Within HSE06, on r2SCAN's cells, tetragonal KCuZnTe2 (I-4m2) is found to have a HSE06 gap's slope with pressure of 104.3 meV per GPa.